DFT results

- orthorhombic CaZn$_2$F$_6$ (No. 60): r²SCAN+rVV10 elastic shear modulus 37 GPa, Young modulus 98 GPa
- orthorhombic Zr$_2$Zn$_2$Al (No. 65): r2SCAN E$_f$ -0.4 eV per atom